When Y3Sc7Pt4 (C2/m) is calculated with r2SCAN, the avg. Bader charge (Y) is 1.49 e, the avg. Bader charge (Sc) is 1.12 e and the avg. Bader charge (Pt) is -3.08 e.

We ran r2SCAN on Au6InAl (C2/m) and found that its CIELAB lightness is 87, its CIELAB a* (+ red, − green) is 0.00, its CIELAB b* is 11 and its C* is 11.

When Sc₂Pt₉Ge (P4/mmm, #123) is calculated with r2SCAN, the 3d-projected local density of states at the Fermi level per eV per scandium atom is 0.14, the 5d-projected local density of states at the Fermi level per eV per platinum atom is 0.64, the 4s-projected local density of states at the Fermi level per eV per germanium atom is 0.013 and the 4p-projected local density of states at the Fermi level per eV per germanium atom is 0.12.

We ran r²SCAN+rVV10 on C₄H₄CdN₆S₄ (C2/c, #15) and found that its effective mass of holes in a direction inclined at 4° to [101̄] is 2.9 m₀, its mh* (∥ b) is 5.9 m₀ and its effective hole mass along a direction tilted 27° from the normal to the a–b plane is 13 m₀.

When Cs₃Bi₂NpS₆ (C2/m, #12) is calculated with r²SCAN+rVV10, the volume is 30.3 Å^3/atom.

We ran r2SCAN on LaPdZn₂In (Imm2, #44) and found that its magnitude of e²qQ/h at the Pd site is 97.1 MHz, its highest-frequency Pd NQR line is 28.9 MHz, its principal component of the electric field gradient at the indium site is -9.06 ×10²¹ V/m², its electric field gradient asymmetry η at the indium nucleus is 0.16, its magnitude of e²qQ/h at the In site is 169 MHz and its highest-frequency In NQR line is 28.1 MHz.

We ran r2SCAN on Mg3VNi2 (Fd-3m) and found that its largest on-site spin moment (sphere-integrated) is 1.13 Bohr magnetons, its avg. spin splitting (VBM − 1 eV to VBM) is 0.051 eV, its average spin splitting in the lowest 1 eV of unoccupied states is 0.073 eV, its maximum spin polarisation of the current is 32 % and its total energy of the lowest non-AM ordering minus that of the lowest AM ordering is 11 meV per magnetic atom.

When Tl3Bi2Cl9 (P321) is calculated with HSE06, the theoretical band-gap energy is 3.92 eV.

We ran r2SCAN on HfTa6Sn6 (P6/mmm) and found that its principal component of the electric field gradient at the hafnium site is -9.46 ×10²¹ V/m², its electric field gradient asymmetry η at the hafnium nucleus is 0.00, its magnitude of e²qQ/h at the Hf site is 771 MHz, its highest-frequency Hf NQR line is 165 MHz, its principal component of the electric field gradient at the tantalum site is -35.6 ×10²¹ V/m² and its electric field gradient asymmetry η at the tantalum nucleus is 0.79.

When GeSeCl2 (Pnna) is calculated with r²SCAN+rVV10, the average Bader volume of Ge is 13.2 Å³, the average Bader volume of Se is 33.3 Å³ and the average Bader volume of Cl is 33.4 Å³.

We ran r2SCAN on Zr₆GaP₂ (P6̄2m, #189) and found that its occupation n_4d per Zr atom is 3.1, its zirconium 4d band centre (filled states only, Fermi level at zero) is -1.70 eV, its occupation n_4s per Ga atom is 1.1, its gallium 4s band centre (filled states only, Fermi level at zero) is -6.77 eV, its occupation n_4p per Ga atom is 2.4 and its gallium 4p band centre (filled states only, Fermi level at zero) is -2.05 eV.

When nickel gallium oxide (Cm, #8) is calculated with r²SCAN+U, the volume is 10.1 Å^3/atom.

When Ba₂Ir₂As₂N (P1̄, #2) is calculated with r2SCAN, the plasma frequency is 3.04 eV, the √⟨v_F²⟩ is 4.40 ×10⁵ m/s, the ρλ is 25.2 ×10⁻¹⁶ Ω m², the ωp,min is 1.62 eV, the maximum plasma energy ħω_p is 3.89 eV and the ρ0λ along the best axis is 16.5 ×10⁻¹⁶ Ω m².

When La(BH4)3 (Fm-3c) is calculated with r2SCAN, the formation energy relative to the convex hull is 0.0 meV/atom, the cohesive energy per atom is 3.50 eV atom⁻¹ and the density is 1.53 g/cm³.

When Nb₂RhPt (P4/mmm, #123) is calculated with r2SCAN, the average Bader volume of Nb is 13.4 Å³, the average Bader volume of Rh is 17.0 Å³ and the average Bader volume of Pt is 19.8 Å³.

When Ba₂CaZn₂ (P4/mbm, #127) is calculated with r2SCAN, the occupation n_5p per Ba atom is 6.0, the barium 5p band centre (filled states only, Fermi level at zero) is -14.12 eV, the occupation n_3d per Zn atom is 10 and the zinc 3d band centre (filled states only, Fermi level at zero) is -7.26 eV.